DFT results

compound & system & method & remark & shortest distance from the molecule's Cl to an inhibitor's Cl [Å] & height of the precursor's Mo above the undisturbed layer's top heavy atom [Å] & net Bader charge of the adsorbed molecule [e] \\
\hline
amorphous SiO2 with 4.1 OH per nm² & MoCl5 adsorbed on a full inhibitor layer of dichlorodimethylsilane (bound by SiMe2Cl2 + H* → SiC2H6Cl* + HCl; 2.8 per nm²), 1.45 nm² cell & r²SCAN+rVV10 & one patch of a glass that a learned potential made; the slab has a lower form & 3.40 & 1.5 & -0.02 \\